Computed values

Formula, Space group, Case, Theory, "Average lattice thermal conductivity at 300 K (BTE, r2SCAN) with the atomic mass of one element changed [W/m·K]", "Lattice thermal conductivity along the most conductive direction at 300 K (BTE, r2SCAN, atomic mass of one element changed) [W/m·K]", "Lattice thermal conductivity along the least conductive direction at 300 K (BTE, r2SCAN, one element's atomic mass modified) [W/m·K]", r2SCAN-BTE phonon thermal conductivity anisotropy factor (highest/lowest direction) at 300 K after changing the atomic mass of one element, "Mean phonon thermal conductivity of the isotopically pure crystal at 300 K from the Boltzmann transport equation in r2SCAN, with the mass of one element altered [W/m·K]", "Mean relative phonon linewidth at 300 K (BTE, r2SCAN, one element's mass changed) [%]"
chalcopyrite AlCuTe2, -, "temperature: 300, mass of: Cu, mass: 6.9", "Boltzmann equation in r2SCAN, with Cu's mass set to 6.9", 28.57, 28.69, 28.34, 1.01, 30.94, 1.14
ordered CdSnAs0.5P1.5, C2, "temperature: 300, mass of: Cd, mass: 65.4", "Boltzmann equation in r2SCAN, with Cd's mass set to 65.4", 15.53, 16.78, 14.19, 1.18, 15.94, 0.89
BaZn2BeO4, I-42m, "temperature: 300, grain: 20, mass of: Ba, mass: 87.6", "Boltzmann equation in r2SCAN, with Ba's mass set to 87.6", 5.05, 5.52, 4.11, 1.34, 5.10, 2.99
chalcopyrite GaCuTe2, -, "temperature: 300, mass of: Ga, mass: 27.0", "Boltzmann equation in r2SCAN, with Ga's mass set to 27", 10.84, 11.06, 10.40, 1.06, 11.19, 0.96
Mg2SrSb2, P-3m1, "temperature: 300, mass of: Mg, mass: 65.4", "Boltzmann equation in r2SCAN, with Mg's mass set to 65.4", 4.27, 4.51, 3.78, 1.19, 4.34, 0.95
ordered InAs0.5P0.5, I-42d, "temperature: 300, mass of: As, mass: 121.8", "Boltzmann equation in r2SCAN+rVV10, with As's mass set to 121.8", 16.99, 17.27, 16.44, 1.05, 17.01, 0.58
Al2Se3O12, R-3, "temperature: 300, mass of: Se, mass: 32.1", "Boltzmann equation in r2SCAN, with Se's mass set to 32.1", 2.43, 2.55, 2.17, 1.17, 2.43, 2.70
SnIn2ZnP4, I-42m, "temperature: 300, mass of: Sn, mass: 65.4", "Boltzmann equation in r2SCAN, with Sn's mass set to 65.4", 33.75, 34.54, 32.18, 1.07, 34.87, 0.39